{"compound": "S substituting for Cu at the coincidence interface of Al-terminated θ-CuAl2(001) with Ti(0001)", "system": "one impurity atom per 1.08 nm², near-coincidence match of 3:15 surface cells, in-plane rotation 15°, misfit accommodated by straining the titanium 0.1% and -3.6%", "method": "r2SCAN", "remark": "not checked against measurements; an idealized interface, with no sites tried inside the Ti; the partner has distorted; the host has moments that may be an artifact; the interface was relaxed in a higher electronic state; the conductor would break within itself first; the fracture surfaces are metastable", "free-surface segregation energy from its most stable form, off the lattice sites beside an empty Cu site, in bulk CuAl2 (negative if bound) (solute on the CuAl2 fracture surface) [eV]": -2.40}